First-principles data

- Ni5MnSe8 (space group No. 119), Cr(Ni) defect (6-fold site), substituted fraction x = 1/10: PBEsol+DMFT largest paramagnetic-state d-shell local moment at long times 3.433 Bohr magnetons, maximum equal-time d-shell moment 3.650 Bohr magnetons